DFT results

[DFT-r2SCAN] O14PbSrTi6 (space group Pm, No. 6): formation energy = -3.22 eV per atom
[DFT-r2SCAN] BaPt4Si4 (space group I4/m), Cs substituting for Ba, 1 in 4: substitution energy = 1.88 eV
[DFT-HSE06] (100)-oriented BeCd4Te5 surface (space group Imm2, No. 44), 6.7 Å thick film: electron affinity = 3.37 eV
[rev-vdW-DF2] CaIr2Nb2 (space group I4/mmm, No. 139): computed band gap = 0.00 eV